First-principles data

compound	space group	functional	long-wavelength limit of the optical refractive index n∞	optical dielectric constant	n(589 nm)	long-wavelength birefringence	Δn at 589 nm	direct absorption edge (α = 1 μm⁻¹) [eV]
Mn2O3F	Imma	r2SCAN+U shifted to the HSE06 gap	2.62	6.88	3.37	0.186	0.581	1.99
monoclinic ZrLa₂Cs₂Se₆	C2/m, No. 12	r2SCAN+rVV10 shifted to the HSE06 gap	2.32	5.39	2.54	0.170	0.266	2.95